Computed values

formula	case	theory	Ir···N separation in the bond undergoing cleavage [Å]	Ir-N Mayer bond order (breaking bond)	H···Cl separation in the bond undergoing cleavage [Å]	H-Cl Mayer bond order (breaking bond)	Ir···Cl separation in the nascent bond [Å]	forming-bond Ir-Cl Mayer BO
transition state of the gas-phase protolysis Ir(Me-amd)(CO)2 + HCl → IrCl(CO)2 + HMe-amd	singlet path; HMe-amd: N,N'-dimethylacetamidine, Me-amd: N,N'-dimethylacetamidinate	ωB97X-D3(BJ)	2.09	0.90	1.75	0.43	3.15	0.20